| Crystal | Space group | System | Method | Remark | Result |
|---|---|---|---|---|---|
| BaAl$_{2}$Te$_{4}$ | #125 | (101) facet, 5.2 Å film | HISS | - | theoretical minimum direct band gap 3.147 eV |
| MgZnSSe | Cm | Cu substituting for Zn (next to 1 S and 3 Se), 1 in 8 | SCAN+rVV10 | doubtful: it includes the strain energy of another functional's geometry | substitution energy 1.8 eV |
| ZrRuNiIn | F-43m | - | r2SCAN | - | electronic density of states near the Fermi level (within about 0.4 eV) 0.645 states/eV per atom |
| Pb$_{3}$Sn$_{2}$HgTe$_{6}$ | #6 | - | LDA | doubtful: the average over energy may be far from the value at the Fermi level itself, and can even change the other way | electronic density of states near the Fermi level (within about 0.4 eV) 0.255 states/eV per atom |
| HfTiV$_{2}$O$_{8}$ | #65 | (100) facet, 9.7 Å film | MACE-MPA-0 (machine-learned potential) | - | surface energy σ 0.5 J m-2 |
| Mn$_{2}$Rh$_{3}$Ge | - | (010) film, about 13 Å thick (on the ordered crystal's own axes), with Fe for the outermost Mn | PBEsol | - | average nearest-neighbour interatomic distance 2.534 Å; geometric thickness (center to center of the outermost atoms) 10.76 Å; distance from a substituent to the closest unsubstituted atom of the slab 2.578 Å |
| NbRh | #123 | substitutional Mn impurity at the Nb site (Mn$_{\mathrm{Nb}}$), 1 in 16 | PBEsol | - | substitution energy 0.4 eV |
| ordered W$_{0.0625}$Mo$_{0.9375}$ | #65 | neutral H interstitial (H$_{\mathrm{i}}$), 32-atom cell | r2SCAN | - | electronic density of states near the Fermi level (within about 0.4 eV) 0.603 states/eV per atom |
| Ca$_{3}$TaN$_{3}$ | #63 | (001) facet, 10.2 Å film | N12 | - | conduction band minimum below the vacuum level 2.2 eV |
| RbCl$_{3}$ | #2 | (100) facet, 11.0 Å film | HSE06 | - | surface energy σ 0.1 J m-2 |
| Y$_{8}$Al | #139 | (101) facet, 8.7 Å film | LDA | - | E$_{vac}$ − E$_{F}$ 3.2 eV |
| CsLiTiF$_{6}$ | #149 | - | PBEsol | - | bulk modulus B$_{0}$ 25 GPa |
| ScGaN2 | C2/m | (010) surface, 6.2 Å film | r2SCAN | doubtful: the cells may differ in a second way, such as a distortion that only some of them made, so their differences needn't come from the stated change | ionization energy 4.2 eV |
| MgZn$_{2}$S$_{2}$Se | #44 | (100) facet, 3.9 Å film | r2SCAN | - | surface energy σ 0.4 J m-2 |
| Nb2CuC | P63/mmc | neutral C vacancy, 32-atom cell, from the pure elements | HSE06 | doubtful: it includes the strain energy of another functional's geometry | defect formation energy 2.7 eV |
| NbWMo4 | Cmm2 | (010) surface, 6.7 Å film | r2SCAN+SOC | - | electronic density of states near the Fermi level (within about 0.2 eV) 0.854 states/eV per atom |
| MgHgZn2Te4 | P3m1 | - | PBEsol | without LO-TO splitting | highest phonon wavenumber at q = 0 (without LO–TO splitting) 272 cm⁻¹ |
| Ta$_{2}$NbCN$_{2}$ | #156 | substitutional B impurity at the N site (B$_{\mathrm{N}}$) (next to 6 Ta), 1 in 8 | HSE06 | - | electronic density of states near the Fermi level (within about 0.4 eV) 0.406 states/eV per atom |
| Sc$_{4}$PdNi$_{2}$Cu | #166 | substitutional Cd impurity at the Pd site (Cd$_{\mathrm{Pd}}$), 1 in 4 | PET-OMAD-S (machine-learned potential) | - | substitution energy 1.5 eV |
| KScRu2O6 | Imm2 | Bi substituting for Ru, 1 in 6 | r2SCAN | - | cell parameter a 5.684 Å; b 7.701 Å; cell length c 5.480 Å; average distance from the dopant site to its 6 nearest neighbors 2.258 Å; change in average atomic volume 5.629 % |
| Fe$_{3}$CoPtNi$_{3}$ | #69 | - | PBEsol | - | bulk modulus B$_{0}$ 225 GPa |
| hexagonal Gd$_{2}$O$_{3}$ | #164 | (11$\bar{2}$0) facet, 5.6 Å film | r2SCAN | - | maximum site-projected spin moment 6.751 μB |
| PtPd$_{9}$Zn$_{2}$ | #123 | substitutional Ag impurity at the Pd site (Ag$_{\mathrm{Pd}}$) (site 1 of 4), 1 in 36 | r2SCAN | - | electronic density of states near the Fermi level (within about 0.4 eV) 1.002 states/eV per atom |
| Sc$_{3}$In$_{2}$AlN$_{6}$ | #164 | substitutional C impurity at the N site (C$_{\mathrm{N}}$) (site 3 of 3), 1 in 18 | LDA | doubtful: it includes the strain energy of another functional's geometry | substitution energy 4.7 eV |
| ZrPdIn2 | P4/mmm | - | PBEsol | - | elastic stiffness constant C$_{13}$ 105.0 GPa; elastic stiffness constant C$_{33}$ 145.7 GPa; elastic stiffness constant C$_{44}$ 78.07 GPa; polycrystalline Poisson's ratio ν (Hill average) 0.325; aggregate compressional wave velocity V$_{P}$ 4.432 km/s; polycrystalline shear wave velocity 2.258 km/s |
| Pt$_{2}$AuCu$_{5}$ | #139 | substitutional Pd impurity at the Cu site (Pd$_{\mathrm{Cu}}$) (next to 8 Cu and 4 Pt), 1 in 20 | r2SCAN+rVV10 | - | substitution energy -0.1 eV |
| Nb$_{3}$VN$_{4}$ | #156 | - | r2SCAN+SOC | - | theoretical band gap 0.0 eV |
| Mg$_{3}$WRh$_{4}$ | #139 | (100) facet, 8.7 Å film | HSE06 | doubtful: it includes the strain energy of another functional's geometry | surface energy σ 1.9 J m-2 |
| Cr$_{2}$Mn | #164 | (10$\bar{1}$1) facet, 9.9 Å film | HISS | - | theoretical band gap 0.0 eV |
| NbCo$_{4}$Ag | #216 | neutral vacant Ag site (Va$_{\mathrm{Ag}}$), 24-atom cell, from the pure elements | HSE06 | doubtful: it includes the strain energy of another functional's geometry | defect formation energy 1.5 eV |
| Mg$_{2}$Ga | #189 | (10$\bar{1}$0) facet, 9.4 Å film | PBEsol | - | surface energy σ 0.7 J m-2 |
| YIrPtSi$_{2}$ | #129 | neutral Pt-on-Ir antisite (Pt$_{\mathrm{Ir}}$), 40-atom cell, from the pure elements | PET-OMat-S (machine-learned potential) | - | defect formation energy 0.1 eV |